formula  space group  system  theory  remark  result
wurtzite GaAs  P63mc  Li substituting for Ga, 1 in 18  r2SCAN+D3(BJ)  doubtful: it includes the strain energy of another functional's geometry  substitution energy 1.25 eV
ClGeI3Rb2  Immm, no. 71  -  vdW-DF2  -  elastic Debye temperature 119.2 K
AuCuSn  F-43m, no. 216  neutral missing tin atom (v_{Sn}), 24-atom supercell, elemental reference states  HSE06  doubtful: it includes the strain energy of another functional's geometry  formation energy 1.58 eV
HgSSe2Zn2  Imm2, no. 44  bromine-for-selenium substitution (Br_{Se}) (next to 4 Zn), 1 of 10 replaced  r2SCAN  -  lattice constant a 4.032 Å; lattice constant b 4.086 Å; lattice constant c 17.65 Å; mean distance from the doped site to its 4 nearest neighbours 2.712 Å; change in volume per atom 2.258 %
Ca2Cu3AlGe4  P-4m2  neutral Ge-on-Cu antisite (8-fold site), 30-atom cell, from the pure elements  optPBE-vdW  doubtful: it includes the strain energy of another functional's geometry  formation energy 1.26 eV
AsGa3In3NP4  P1, no. 1  -  r2SCAN+D3(BJ)-ATM  -  electron effective mass 0.08 electron masses
MoPt4  I4/mmm, no. 139  -  HSE06  -  density of states within about 0.4 eV of the Fermi level 0.697 states/eV per atom
Hf4Ta4Ga3Si  P2  -  PBEsol  -  calculated band gap 0.00 eV
Br2Li4NNa  R-3m, no. 166  (11-20) facet, 5.7 Å thin film  HSE06  -  calculated band gap 2.43 eV
Be2Y2SiO7  P-421m  (100) surface, 10.9 Å film  SevenNet-0 (machine-learned potential)  -  surface energy 1.14 J/m²
Cl2PdSe6  P2_1/c, no. 14  antimony-for-selenium substitution (Sb_{Se}) (site 1 of 3), 1 of 24 replaced  r2SCAN+rVV10  -  lattice constant a 4.279 Å; lattice constant b 8.524 Å; lattice constant c 13.06 Å; mean distance from the doped site to its 2 nearest neighbours 2.624 Å; change in volume per atom 0.634 %
In2ScTe4  C2/m, no. 12  -  rev-vdW-DF2  -  density of states within about 0.4 eV of the Fermi level 0.427 states/eV per atom